Calculated properties

crystal & space group & method & enthalpy of formation [eV per atom] \\
\hline
Hg3GeTe5 & C2221, orthorhombic & r2SCAN+rVV10 & -0.11 \\